r2SCAN+rVV10 gives CaSO4·2H2O (C2/c, no. 15) a Bader volume averaged over Ca sites of 11.4 Å3, a Bader volume averaged over H sites of 1.8 Å3, a Bader volume averaged over S sites of 3.4 Å3 and a Bader volume averaged over O sites of 16.2 Å3.